r2SCAN+rVV10 gives SeSn2Te (Cm, monoclinic) (-0.5% strain applied along the [100] axis) a calculated VBM–CBM gap of 0.50 eV.
LDA gives MoPt3 (Pm-3m, cubic) ((001) plane strained biaxially by +1.5%, remaining dimensions unchanged) a net magnetization of 0.00 μB per atom.
r²SCAN gives AsBiGaLa (C222_1, orthorhombic) (pressurized to 2 GPa) an electronic DOS in a window of about ±0.2 eV centered on the Fermi energy of 0.075 states/eV per atom.
BEEF-vdW gives Ge2RuZr2 (P4/mbm, tetragonal) an electronic DOS in a window of about ±0.2 eV centered on the Fermi energy of 0.372 states/eV per atom.
r²SCAN predicts that In4SeS (Amm2) (+1.5% biaxial strain in the (001) plane) has an electronic DOS in a window of about ±0.2 eV centered on the Fermi energy of 0.209 states/eV per atom, a strain-induced change in total energy of 2.242 meV per atom and a mean in-plane normal stress in the tension-positive convention of 0.901 GPa.
r²SCAN gives Fe4Co3 (I4/mmm) (remark: doubtful: it includes the strain energy of another functional's geometry) a formation enthalpy of -0.19 eV per atom.
LDA gives CdMnSSe (Pmm2, orthorhombic) (ferromagnetic configuration) a maximum local spin moment of 4.142 Bohr magnetons.
r²SCAN gives GaMg2O6Pd (R3, rhombohedral) an average volume per atom of 10.1 Å³ per atom.
PET-OMat-S (machine-learned potential) gives Ru3Ta3W2 (Imm2, orthorhombic) an average volume per atom of 16.1 Å³ per atom.
HSE06 gives ZnTe (P6422) (-1.2% biaxial strain in the (11-20) plane) a calculated VBM–CBM gap of 1.26 eV. When unstrained ZnTe (cubic, F-43m) is measured, the band gap is 2.2 eV (298 K).
GW (G₀W₀@PBE) gives AuH2NaS2 (Pm, monoclinic) a calculated lowest direct bandgap of 2.168 eV.
GGA-PBEsol gives GaSbSeTe2 (C2, monoclinic) a mean Ga-site bond distance (CN = 4) of 2.683 Å.
GGA-PBEsol predicts that C3Hf4O (R-3m, rhombohedral) has a formation enthalpy of -1.43 eV per atom.
MACE-MPA-0 (machine-learned potential) gives Y2CuAgSe4 (C2/m) (C2/m order with 0% unlike pairs) a total-energy difference E − E(ordered Pm) of 5.977 meV per atom.
PET-OMat-S (machine-learned potential) gives Pb2S3Zn (Immm, orthorhombic) an average volume per atom of 23.6 Å³ per atom.
PBEsol+D3(BJ) predicts that AlSbSSe3 (P1) has a directional harmonic mean hole mass ⟨1/mh*⟩⁻¹ of 1.265 m_0.
r2SCANh predicts that chalcopyrite BCuSe2 has a calculated lowest direct bandgap of 2.319 eV and a median photon energy of the optical transitions of 5.768 eV.
rigid-ion Morse (force field) gives MgO5Zn4 (Immm, orthorhombic) an average volume per atom of 9.1 Å³ per atom.
HSE06 gives ferroelectric LiO3Ta (R3c, rhombohedral) (+2.25% shear deformation between [0001] and [11-20]) a calculated VBM–CBM gap of 5.29 eV. As measured, unstrained LiO3Ta (R3c) has a band gap of 4.7 eV.
HSE06 predicts that Li10O9Zn4 (P4_2/nmc, tetragonal) has an average volume per atom of 9.4 Å³ per atom.
SG4 gives MoHf2Se3Te3 (P3m1) an electronic DOS in a window of about ±0.2 eV centered on the Fermi energy of 0.286 states/eV per atom.
GGA-PBEsol predicts that AlB3NP3 (Pm, monoclinic) has an electronic DOS in a window of about ±0.2 eV centered on the Fermi energy of 0.118 states/eV per atom.
HSE06 gives CdCu2GeSe2Te2 (C2, monoclinic) ((010) biaxial strain, ε = -1.6%) an average volume per atom of 25.6 Å³ per atom.
HSE06 predicts that Au2SnSb2 (R-3m) (-1.5% biaxial strain in the (0001) plane) has an electronic DOS in a window of about ±0.2 eV centered on the Fermi energy of 0.414 states/eV per atom and a mean in-plane normal stress in the tension-positive convention of -0.909 GPa.